| crystal | space group | case | method | result |
|---|---|---|---|---|
| rhombohedral VSe₂ (vanadium(IV) selenide) | R3m | under an applied pressure of 1 GPa | r2SCAN+D3(BJ) | minimum optical phonon frequency ω_min at the Γ point (imaginary modes negative) 132.1 cm-1 |
| wurtzite gallium mononitride | - | - | PBEsol | minimum optical phonon frequency ω_min at the Γ point (imaginary modes negative) 137.9 cm-1 |
| trigonal Cs₂CaO₂ | P3̄m1 | - | r2SCAN | minimum optical phonon frequency ω_min at the Γ point (imaginary modes negative) 43.62 cm-1; directionally averaged lattice thermal conductivity κ_L at 300 K 2.219 W m⁻¹ K⁻¹; lattice thermal conductivity perpendicular to the c axis at 300 K 3.053 W m⁻¹ K⁻¹; lattice thermal conductivity parallel to c (300 K) 0.549 W m⁻¹ K⁻¹; average lattice thermal conductivity of the isotopically pure crystal at 300 K 2.219 W m⁻¹ K⁻¹ |
| tetragonal Al₂Se₅ | I4/m | biaxially strained by +0.5% in the (001) plane | PBEsol | minimum optical phonon frequency ω_min at the Γ point (imaginary modes negative) 99.14 cm-1; mean electronic dielectric constant ε_∞ 10.09; orientationally averaged refractive index in the long-wavelength limit 3.176; birefringence Δn (n_e − n_o) -0.790 |
| tetragonal NiCo₂Pt | P4/mmm | - | HISS | minimum optical phonon frequency ω_min at the Γ point (imaginary modes negative) 149.5 cm-1 |
| rhombohedral CsRb₂BiF₆ | R3 | - | PBEsol+D3 | minimum optical phonon frequency ω_min at the Γ point (imaginary modes negative) 64.74 cm-1 |
| CdGeP2 | I-42d | on the lattice of CdGeAs2 | LDA | minimum optical phonon frequency ω_min at the Γ point (imaginary modes negative) 67.91 cm-1 |
| orthorhombic BaSrAg₄Ge₂Si₂ | Amm2 | biaxially strained by +3% in the (001) plane | SevenNet-l3i5 (machine-learned potential) | minimum optical phonon frequency ω_min at the Γ point (imaginary modes negative) 39.09 cm-1 |
| trigonal SbSe | P3̄m1 | - | PET-OMat-S+D3(BJ) (machine-learned potential) | minimum optical phonon frequency ω_min at the Γ point (imaginary modes negative) 20.01 cm-1 |
| hexagonal Nb₄AlSiC₂ | P6̄m2 | - | PBEsol | minimum optical phonon frequency ω_min at the Γ point (imaginary modes negative) 96.30 cm-1; e-ph resistivity at 300 K (I ∥ ab) 10.75 micro-ohm cm; ρ_c (phonon-limited, 300 K) 92.04 micro-ohm cm; electron-phonon interaction constant lambda 0.241; electron MFP at 300 K 12.48 nm |
| BaPdLi2 | R-3m | on the lattice of BaPdAg2 | LDA | minimum optical phonon frequency ω_min at the Γ point (imaginary modes negative) -25.30 cm-1 |
| monoclinic Hg₂Al | P2₁/m | at the lattice parameters of Ag₂Al | PET-OMAD-S (machine-learned potential) | minimum optical phonon frequency ω_min at the Γ point (imaginary modes negative) 43.83 cm-1 |
| ScAlN2 | R3m | - | r2SCAN | minimum optical phonon frequency ω_min at the Γ point (imaginary modes negative) 74.66 cm-1; mean electronic dielectric constant ε_∞ 5.426; orientationally averaged refractive index in the long-wavelength limit 2.329; birefringence Δn (n_e − n_o) -0.077 |
| rhombohedral TaWVC₃ | R3 | - | PET-OMAD-S (machine-learned potential) | minimum optical phonon frequency ω_min at the Γ point (imaginary modes negative) 191.5 cm-1 |
| cubic Ba₂AlTaO₆ (barium aluminum tantalate) | Fm3̄m | - | SevenNet-l3i5 (machine-learned potential) | minimum optical phonon frequency ω_min at the Γ point (imaginary modes negative) 131.9 cm-1 |
| tetragonal Ca₂OTe | P4/nmm | - | PBEsol | minimum optical phonon frequency ω_min at the Γ point (imaginary modes negative) 58.67 cm-1; mean electronic dielectric constant ε_∞ 5.833; directionally averaged lattice thermal conductivity κ_L at 300 K 5.288 W m⁻¹ K⁻¹; lattice thermal conductivity perpendicular to the c axis at 300 K 5.814 W m⁻¹ K⁻¹; lattice thermal conductivity parallel to c (300 K) 4.236 W m⁻¹ K⁻¹; average lattice thermal conductivity of the isotopically pure crystal at 300 K 5.375 W m⁻¹ K⁻¹ |
| monoclinic CoFBr | P2₁/m | - | r2SCAN+rVV10 | minimum optical phonon frequency ω_min at the Γ point (imaginary modes negative) 71.37 cm-1 |
| monoclinic MgZnCd₂Te₄ | Cm | biaxially strained by -3% in the (010) plane | PBEsol | minimum optical phonon frequency ω_min at the Γ point (imaginary modes negative) 26.87 cm-1 |
| Mg3ZnO4 | Pmmm | -1.2% biaxial strain in the (001) plane | PBEsol | minimum optical phonon frequency ω_min at the Γ point (imaginary modes negative) 153.6 cm-1; directionally averaged lattice thermal conductivity κ_L at 300 K 21.45 W m⁻¹ K⁻¹; average lattice thermal conductivity of the isotopically pure crystal at 300 K 22.28 W m⁻¹ K⁻¹ |
| orthorhombic CdZnHg₂STe₃ | Amm2 | - | vdW-DF2 | minimum optical phonon frequency ω_min at the Γ point (imaginary modes negative) 10.67 cm-1 |
| hexagonal LaCu₂Ga₃ | P6/mmm | under biaxial strain of +1.6% in the (101̄0) plane, other dimensions fixed | PBEsol | minimum optical phonon frequency ω_min at the Γ point (imaginary modes negative) 75.25 cm-1 |
| tetragonal BaAu₂Si₂ | I4/mmm | - | HISS+SOC | minimum optical phonon frequency ω_min at the Γ point (imaginary modes negative) 49.38 cm-1 |
| MgInBr2Cl | P4/mmm | +1% uniaxial strain along [110] | HSE06 | minimum optical phonon frequency ω_min at the Γ point (imaginary modes negative) -29.22 cm-1 |
| AgCuCdSiSe4 | I-4 | - | SevenNet-0 (machine-learned potential) | minimum optical phonon frequency ω_min at the Γ point (imaginary modes negative) 35.75 cm-1 |